{"compound": "AuPt₅", "space_group": "P-62m, No. 189", "system": "in the unit cell of Pt₅Cu", "method": "SevenNet-l3i5 (machine-learned potential)", "elastic stiffness constant C44 [GPa]": 53.70, "Poisson's ratio (Voigt–Reuss–Hill average)": 0.393, "polycrystalline longitudinal sound velocity [km s⁻¹]": 4.202, "shear sound speed (polycrystalline) [km s⁻¹]": 1.762, "Debye temperature ΘD from the average sound velocity [K]": 239.5}
{"compound": "Ni₅Pt₃", "space_group": "P4/mmm, No. 123", "method": "EAM (force field)", "elastic stiffness constant C44 [GPa]": 92.37, "Poisson's ratio (Voigt–Reuss–Hill average)": 0.366, "polycrystalline longitudinal sound velocity [km s⁻¹]": 4.231, "shear sound speed (polycrystalline) [km s⁻¹]": 1.947, "Debye temperature ΘD from the average sound velocity [K]": 285.0}
{"compound": "GeMnO₃", "space_group": "R32, No. 155", "experimental value": "GeMnO3 (ilmenite structure, R-3): longitudinal speed of sound = 6.96 km/s (polycrystal), transverse speed of sound = 3.61 km/s (polycrystal); GeMnO3 (orthopyroxene (enstatite type), Pbca): ordered moment = 4.27 μB (for Mn, 4.2 K, first Mn sublattice, neutron diffraction), Debye temperature = 230 K (calorimetric, from heat capacity between 15.6 and 29 K)", "method": "DFT (r2SCAN)", "remark": "not the ground state", "elastic stiffness constant C44 [GPa]": 72.97, "largest atomic spin magnetic moment [Bohr magnetons]": 4.269, "Poisson's ratio (Voigt–Reuss–Hill average)": 0.333, "polycrystalline longitudinal sound velocity [km s⁻¹]": 7.259, "shear sound speed (polycrystalline) [km s⁻¹]": 3.636, "Debye temperature ΘD from the average sound velocity [K]": 557.6}
{"compound": "Cd₂Pb₂S₃Se", "space_group": "P4/mmm, No. 123", "method": "MACE-MPA-0 (machine-learned potential)", "elastic stiffness constant C44 [GPa]": 19.00, "Poisson's ratio (Voigt–Reuss–Hill average)": 0.296, "polycrystalline longitudinal sound velocity [km s⁻¹]": 3.521, "shear sound speed (polycrystalline) [km s⁻¹]": 1.896, "Debye temperature ΘD from the average sound velocity [K]": 215.7}
{"compound": "Fe₂Ga₅InZr₈", "space_group": "I4/mmm, No. 139", "method": "PET-OMat-S (machine-learned potential)", "remark": "doubtful: it relaxed to a cell whose proportions differ from the given one's by over 8%", "elastic stiffness constant C44 [GPa]": 37.04, "Poisson's ratio (Voigt–Reuss–Hill average)": 0.362, "polycrystalline longitudinal sound velocity [km s⁻¹]": 4.460, "shear sound speed (polycrystalline) [km s⁻¹]": 2.073, "Debye temperature ΘD from the average sound velocity [K]": 261.3}
{"compound": "CCdMo₂", "space_group": "R3m, No. 160", "method": "PET-OMAD-S (machine-learned potential)", "elastic stiffness constant C44 [GPa]": 72.21, "Poisson's ratio (Voigt–Reuss–Hill average)": 0.288, "polycrystalline longitudinal sound velocity [km s⁻¹]": 5.261, "shear sound speed (polycrystalline) [km s⁻¹]": 2.872, "Debye temperature ΘD from the average sound velocity [K]": 393.9}
{"compound": "Fe2PtAgNi4", "space_group": "P4/mmm", "method": "MACE-MPA-0 (machine-learned potential)", "elastic stiffness constant C44 [GPa]": 117.7, "Poisson's ratio (Voigt–Reuss–Hill average)": 0.306, "polycrystalline longitudinal sound velocity [km s⁻¹]": 5.283, "shear sound speed (polycrystalline) [km s⁻¹]": 2.793, "Debye temperature ΘD from the average sound velocity [K]": 398.2}
{"compound": "CdS₃SeZn₃", "space_group": "P3m1, No. 156", "method": "PET-OMAD-S (machine-learned potential)", "elastic stiffness constant C44 [GPa]": 22.29, "Poisson's ratio (Voigt–Reuss–Hill average)": 0.324, "polycrystalline longitudinal sound velocity [km s⁻¹]": 4.650, "shear sound speed (polycrystalline) [km s⁻¹]": 2.375, "Debye temperature ΘD from the average sound velocity [K]": 286.1}
{"compound": "Zn2Hg2STe3", "space_group": "R3m", "method": "SevenNet-l3i5 (machine-learned potential)", "elastic stiffness constant C44 [GPa]": 13.36, "Poisson's ratio (Voigt–Reuss–Hill average)": 0.334, "polycrystalline longitudinal sound velocity [km s⁻¹]": 3.078, "shear sound speed (polycrystalline) [km s⁻¹]": 1.537, "Debye temperature ΘD from the average sound velocity [K]": 164.2}
{"compound": "Heusler AgAuZn₂", "method": "PBEsol+SOC", "elastic stiffness constant C44 [GPa]": 64.26, "Poisson's ratio (Voigt–Reuss–Hill average)": 0.406}
{"compound": "AgGaS₂", "space_group": "P-4m2, No. 115", "system": "in the unit cell of AgGaSe₂", "experimental value": "unstrained AgGaS2 (I-42d): Poisson's ratio = 0.37, Debye temperature = 255 K (single crystal)", "method": "DFT (PBEsol)", "elastic stiffness constant C44 [GPa]": 26.89, "Poisson's ratio (Voigt–Reuss–Hill average)": 0.226, "polycrystalline longitudinal sound velocity [km s⁻¹]": 3.912, "shear sound speed (polycrystalline) [km s⁻¹]": 2.327, "Debye temperature ΘD from the average sound velocity [K]": 264.2}
{"compound": "La₆O₁₂Ta", "space_group": "R-3, No. 148", "method": "SevenNet-l3i5 (machine-learned potential)", "elastic stiffness constant C44 [GPa]": 47.61, "Poisson's ratio (Voigt–Reuss–Hill average)": 0.324, "polycrystalline longitudinal sound velocity [km s⁻¹]": 5.310, "shear sound speed (polycrystalline) [km s⁻¹]": 2.712, "Debye temperature ΘD from the average sound velocity [K]": 357.0}